Computed values

We ran r2SCAN+rVV10 on the reaction 1/2 Br2(g) → Br(surface) on niobium (110) surface, bare before adsorption, with 9.8 × 10¹⁴ Br atoms/cm² adsorbed (0.92 nm² surface cell) (remark: this method missed its lab check) and found that its mean reaction energy (from zero up to this coverage) is -2.86 eV and its mean reaction energy (from 6.5 per nm² up to this coverage) is -1.80 eV.
We ran HSE06 on V_Ga near the HfO2/(110)-oriented GaAs interface (interface 2 (lower GaAs (110) vs HfO2), 5.0 Å into GaAs, site with 4 As bonds) (remark: one site in one model; one charge is only metastable; the defect moves or rebonds away from this site; this method missed its lab check; includes rebonding) and found that its vertical level above valence band of GaAs (charge +2 to +1) is 0.37 eV, its relaxation energy after the vertical transition (charge +2 to +1) is 0.78 eV and its mass-weighted displacement ΔQ between the charge states (+2/+1) is 7.6 amu^½ Å.
When an In atom (neighbours O at 2.06, 2.11, 2.19, 2.26, 2.29 and 2.49 Å; nearest metal Ga at 2.86 Å; 5.68 Å from the defect) at an O vacancy holding one H (charge 0; as H on metal; the missing O was bonded to 2 In and 1 Zn; nearest metals Zn at 1.8 Å, In at 2.2 Å, In at 2.3 Å, Zn at 2.9 Å and Ga at 3.5 Å) in amorphous In-Ga-Zn oxide (In:Ga:Zn = 2:1:2) is calculated with HSE06 on r2SCAN geometries (remark: a learned potential made the glass; it may ionize in a larger cell; this form is never the stable one in HSE06), the net s spin on the atom (in its PAW sphere) is 0.007 electrons, the net p spin on the atom (in its PAW sphere) is 0.004 electrons and the net d spin on the atom (in its PAW sphere) is 0.001 electrons.
We ran PBEsol on Fe migration by the interstitial mechanism in anatase TiO2 (I41/amd) (path: the lowest for long-range travel, charge +3) (remark: the supercell may bias an open shell's anisotropy; not checked against measurements) and found that its lowest principal value of the saddle's elastic dipole less the ground state's orientation average (positive if it expands the crystal) is -6.7 eV, its middle principal value of the saddle's elastic dipole less the ground state's orientation average (positive if it expands the crystal) is 1.8 eV and its highest principal value of the saddle's elastic dipole less the ground state's orientation average (positive if it expands the crystal) is 4.1 eV.
When a zinc dopant on a silicon site (Zn(Si)) in beta-silicon nitride (defect conc. 1E20/cm³, zero charge, 2 unpaired e⁻, directional avg.) is calculated with r2SCAN + T-matrix and Boltzmann transport (remark: this method missed its lab check; leaves out scattering by the defect's spin or reorientation; may not be converged in the phonon mesh; this method makes the pure crystal's conductivity far too high; the force constants are rough; sensitive to a small gap between the defect's levels), the lattice thermal conductivity at 300 K (free paths limited by boundaries to 20 nm) is 15.5 W/(m K), the lattice thermal conductivity at 300 K (free paths limited by boundaries to 100 nm) is 26.0 W/(m K) and the lattice thermal conductivity at 300 K (free paths limited by boundaries to 1000 nm) is 40.6 W/(m K).
When Y on Al's site next to Zn on Al's site in wurtzite AlN (P63mc) (charge +1, spin 1, about C1 symmetry, nucleus: N with 3 Al at 1.91 Å and 1 Zn at 2.19 Å, 3.31 Å from the atom with the most spin) is calculated with r2SCAN on HSE06 geometries (remark: in a test radical the isotropic part was over 25% off the all-electron value), the isotropic ¹⁴N hyperfine coupling a is 14.2 MHz and the axial ¹⁴N hyperfine coupling b (A∥ = a + 2b) is 11.9 MHz.
When InN (hexagonal, P63mc) with 6.25% Te occupancy on the N site (2.0×10²¹ cm⁻³) (periodic charge-neutral doping, pristine r2SCAN lattice constants, SOC not included) is calculated with HSE06 on r2SCAN geometries (remark: this method missed its lab check), the optical effective mass along c (undoped host with as many electrons in rigid bands) is 0.496 m_e and the optical effective mass perpendicular to c (undoped host with as many electrons in rigid bands) is 0.536 m_e.
We ran r2SCAN molecular dynamics on the recoil ejection of Cl from the surface of rearranged form of bare β-Ga2O3(010), then modified (O replaced by 2 Cl: 2.9 per nm²) (PKA: outermost Cl with 1 Cl–Ga bond to the surface, direction: outward normal, cell: 1.37 nm², temperature: 0 K) (remark: not checked against measurements) and found that its threshold recoil energy is 4.91 eV and its ratio of the threshold recoil energy to the frozen-atom removal energy is 1.21.